amorphous Ga-Zn oxide (Ga:Zn = 5:1), O atom (bonded to 2 Ga and 1 Zn; 3.77 Å from the defect) at interstitial H (charge +1; as a hydroxyl; nearest metals Ga at 2.4 Å, Ga at 2.5 Å, Ga at 2.5 Å, Zn at 3.0 Å and Ga at 3.1 Å) by HSE06 on r²SCAN geometries (remark: such values missed their lab check; a learned potential made the glass) -> electric quadrupole coupling constant C_Q of the O-17 nucleus 6.44 MHz